DFT results

PBE gives PrIrCuGe₂ (space group P4/nmm, no. 129) a ρ_calc of 9.59 g cm⁻³ and a total density of states (TDOS) at E_F of 0.48 per eV per atom.

r2SCAN predicts that SrCaCl₃ (space group Cmmm, no. 65) has a ρ_calc of 2.49 g cm⁻³ and an atomisation energy per atom of 3.95 eV per atom.

r2SCAN predicts that La₂MgPd₂ (space group P4/mbm, no. 127) has a ρ_calc of 6.83 g cm⁻³, a formation energy ΔE_cp relative to the most competing phases of -4 meV per atom, an atomisation energy per atom of 4.29 eV per atom and a total density of states (TDOS) at E_F of 0.66 per eV per atom.

r2SCAN+rVV10 predicts that PbHgO₂ (space group R-3m, no. 166) has a ρ_calc of 9.00 g cm⁻³, a formation energy ΔE_cp relative to the most competing phases of 90 meV per atom and an atomisation energy per atom of 3.12 eV per atom.